Computed values

hexagonal osmium monoboride was studied in phonons alone in r2SCAN, at 300 K, where its 300 K mean free path of conduction electrons equals 13.8 nm.
Y2GaI2 [P-3m1] was studied in phonons alone in PBEsol, at 300 K, where its 300 K mean free path of conduction electrons equals 5.0 nm.
ScAl2Si2 [P-3m1, no. 164] was studied in phonons alone in PBEsol, at 300 K, where its 300 K mean free path of conduction electrons equals 10.9 nm.
LaCd2Al2 [I4/mmm] was studied in phonons alone in PBEsol, at 300 K, where its 300 K mean free path of conduction electrons equals 8.5 nm.
Within phonons alone in PBEsol, at 300 K, ZrNbGaC [P-6m2, no. 187] is found to have a 300 K mean free path of conduction electrons of 5.7 nm.
Within phonons alone in PBEsol, at 300 K, SrAuSi [P-6m2, no. 187] is found to have a 300 K mean free path of conduction electrons of 6.2 nm.
CaZn5 [P6/mmm, no. 191] was studied in phonons alone in PBEsol, at 300 K, where its 300 K mean free path of conduction electrons equals 10.8 nm.
Within phonons alone in PBEsol, at 300 K, Li4Ni5Al9 [P-3m1, no. 164] is found to have a 300 K mean free path of conduction electrons of 17.4 nm.